r²SCAN gives a Ge_{i}^{0} center in tetragonal Ge11Si in P-4m2, tetragonal (supercell of 24 atoms) a largest shift of a host atom of 1.441 Å.
r²SCAN predicts that a V_{Pd}^{0} center in orthorhombic Ba-Pd-Zn compound Ba4PdZn3 in Pmm2, orthorhombic (supercell of 32 atoms) has a largest shift of a host atom of 0.181 Å.
r²SCAN predicts that a S_{i}^{0} center in tetragonal palladium silver sulfide (Pd3AgS4) in P4_2/m, tetragonal (supercell of 32 atoms) has a largest shift of a host atom of 1.835 Å.
GGA-PBEsol gives an O_{i}^{0} center in tetragonal neptunium germanide (NpGe3) in P4/mmm, tetragonal (supercell of 32 atoms) a largest shift of a host atom of 0.362 Å.
r²SCAN predicts that a Si_{i}^{0} center in orthorhombic ordered Ge0.625Si0.375 in Amm2, orthorhombic (supercell of 48 atoms) (remark: doubtful: the result may have an error that comes from the set-up or the analysis) has a largest shift of a host atom of 2.256 Å.
GGA-PBEsol predicts that an As_{i}^{0} center in trigonal PtPbAsO6 in P312, trigonal (supercell of 27 atoms) has a largest shift of a host atom of 0.561 Å.
r²SCAN predicts that a Ge_{i}^{0} center in trigonal NaGeBiTe3 in P3m1, trigonal (supercell of 24 atoms) has a largest shift of a host atom of 0.366 Å.
r²SCAN gives an O_{i}^{0} center in monoclinic strontium scandium ruthenium oxide (Sr2ScRuO6) in C2/m, monoclinic (supercell of 30 atoms) (remark: not the ground state) a largest shift of a host atom of 0.748 Å.
r²SCAN gives a Cd_{i}^{0} center in orthorhombic Ra-Cd-Bi compound Ra2CdBi2 in Ibam, orthorhombic (supercell of 30 atoms) a largest shift of a host atom of 0.231 Å.
HSE predicts that an O_{i}^{0} center in rhombohedral BaNiSe2O8 in R-3, rhombohedral (supercell of 36 atoms) has a largest shift of a host atom of 0.620 Å.
r²SCAN gives a Li_{i}^{0} center in monoclinic Ge5Si2C in Cm, monoclinic (supercell of 32 atoms) a largest shift of a host atom of 0.208 Å.
r²SCAN predicts that a H_{i}^{0} center in rhombohedral Sc-Ir-Ni compound Sc4IrNi2 in R-3m, rhombohedral (supercell of 28 atoms) has a largest shift of a host atom of 0.067 Å.
GGA-PBEsol predicts that a He_{i}^{0} center in tetragonal lithium calcium uranium fluoride (LiCaUF8) in I-4, tetragonal (supercell of 33 atoms) has a largest shift of a host atom of 0.263 Å.
r²SCAN predicts that a V_{Au}^{0} center in orthorhombic La-Rh-Au compound La2Rh2Au in Cmmm, orthorhombic (supercell of 25 atoms) has a largest shift of a host atom of 0.265 Å.
r²SCAN predicts that a Se_{i}^{0} center in rhombohedral ordered HgSe0.5Te0.5 in R3m, rhombohedral (supercell of 32 atoms) has a largest shift of a host atom of 1.335 Å.
r²SCAN gives a Pt_{i}^{0} center in tetragonal strontium platinum hydride (Sr2PtH4) in I4/mmm, tetragonal (supercell of 35 atoms) a largest shift of a host atom of 1.096 Å.
r²SCAN predicts that an O_{i}^{0} center in tetragonal calcium iridium cobalt silicide (CaIrCoSi2) in I-4m2, tetragonal (supercell of 25 atoms) has a largest shift of a host atom of 0.206 Å.
r²SCAN predicts that a neutral Ca interstitial in CaCuSn in Pnma (24-atom cell) has a largest shift of a host atom of 1.352 Å.
r2SCAN+D3(BJ) gives a H_{i}^{0} center in tetragonal beryllium selenide (BeSe) in P4/nmm, tetragonal (supercell of 64 atoms) a largest shift of a host atom of 0.059 Å.
r²SCAN predicts that a Co_{i}^{0} center in tetragonal Co-Al compound CoAl2 in P4/mmm, tetragonal (supercell of 24 atoms) has a largest shift of a host atom of 0.093 Å.
r²SCAN predicts that a Li_{i}^{0} center in cubic scandium manganese sulfide (Sc2MnS4) in Fd-3m, cubic (supercell of 28 atoms) (remark: not the ground state) has a largest shift of a host atom of 1.833 Å.
r²SCAN predicts that a He_{i}^{0} center in hexagonal Mg-Zn compound Mg4Zn3 in P6/mmm, hexagonal (supercell of 42 atoms) has a largest shift of a host atom of 0.631 Å.
r²SCAN predicts that a B_{i}^{0} center in rhombohedral magnesium boride (MgB) in R-3m, rhombohedral (supercell of 52 atoms) has a largest shift of a host atom of 0.042 Å.
r²SCAN predicts that a V_{Te}^{0} center (next to 1 Be) in orthorhombic beryllium cadmium telluride (BeCd4Te5) in Imm2, orthorhombic (supercell of 30 atoms) has a largest shift of a host atom of 0.816 Å.